Computed values

formula	symmetry	system	theory	remark	result	experiment
UPb2	Cmmm, orthorhombic	(100) facet, film thickness 9.0 Å	DFT (PBEsol)	-	mean distance to the nearest neighbour 2.940 Å; distance between the film's outermost nuclei 7.959 Å; shortest distance between two atoms 2.387 Å	-
Zr2PdNi3Al2	P3m1, trigonal	neutral antisite Ni on the Al sublattice (Ni_Al) (next to 6 Ni), supercell size: 32 atoms	DFT (PBEsol)	-	density of states within about 0.4 eV of the Fermi level 0.643 states/eV per atom	-
Hf4GaAlN2	P-6m2	neutral Ga-on-Al antisite, 32-atom cell	r²SCAN-L	-	density of states within about 0.4 eV of the Fermi level 0.325 states/eV per atom	-
MgYCo3Cu	R3m, rhombohedral	-	LAK	-	density of states within about 0.4 eV of the Fermi level 0.572 states/eV per atom; spin polarisation near the Fermi level -30.03 %; largest spin moment on one atom 1.643 μB	-
Co3NiAg2Al6	I4mm	-	DFT (PBEsol)	-	formation energy -0.4 eV per atom	-
Rb5CoTeO2	P4/mmm, tetragonal	neutral vacant Rb site (Va_Rb) (13-fold site), 36 atoms per supercell, pure elements as reference	DFT (PBEsol)	-	formation energy 1.1 eV	-
Cd4SSe3	Amm2	neutral Se interstitial, 32-atom cell, from the pure elements	PET-MAD-S 1.6 (machine-learned potential)	-	formation energy 1.4 eV	-
LiFeAl2O6	C2/m, monoclinic	Co replacing Fe (Co_Fe), substitution level 1/5	N12	not the ground state; doubtful: it includes the strain energy of another functional's geometry	substitution energy 1.4 eV	-
TiZnBi	I4/mmm, tetragonal	(100) facet, film thickness 12.5 Å	r2SCAN meta-GGA	-	work function 4.0 eV	-
MnPdS2	R-3m, rhombohedral	-	HISS	-	magnetic moment 0.9 μB per atom	-
trirutile-type MgBi2O6	-	(001) facet, film thickness 9.8 Å	DFT-LDA	-	calculated band gap 0.3 eV	bulk MgBi2O6 (P42/mnm): optical gap = 1.61 eV (diffuse reflectance)
Rb2SrSnTe4	I-42m	(001) surface, 11.9 Å film	DFT (PBEsol)	-	electron affinity 4.2 eV	-